First-principles data

Q: What does r²SCAN+rVV10 give for TiCl4 on unpassivated, bare Ir(111) (coverage 0.98 per nm², intact)?
A: The shortest adsorbate–surface Ti–Ir distance is 2.37 Å, the shortest adsorbate–surface Cl–Ir distance is 2.41 Å and the largest adsorption-induced change in Ti-Cl bond length is 0.262 Å.